DFT results

With DFT-LDA, we obtain for TiGeO4 (Cmmm) (remark: doubtful: it includes the strain energy of another functional's geometry) an energy per atom referenced to the I-4m2 structure of -47.57 meV per atom.

Calculations on ZrSnO4 (Cmmm) with r2SCAN meta-GGA yield an energy per atom referenced to the I-4m2 structure of -44.68 meV per atom.

With HSE06 hybrid DFT, we obtain for AlNbO4 (Cmmm) (remark: doubtful: it includes the strain energy of another functional's geometry) an energy per atom referenced to the I-4m2 structure of -3.76 meV per atom.

Calculations on MoPtNi2 (Pmm2) with HSE06 hybrid DFT (remark: doubtful: it includes the strain energy of another functional's geometry) yield an energy per atom referenced to the I-4m2 structure of 50.69 meV per atom.